{"formula": "YBeCl", "sg": "P-3m1", "xc": "linear response in r2SCAN", "r2SCAN electron-phonon coupling strength": 0.55}
{"formula": "Lu2RuZn", "sg": "P4/mmm", "xc": "linear response in r2SCAN", "r2SCAN electron-phonon coupling strength": 0.39}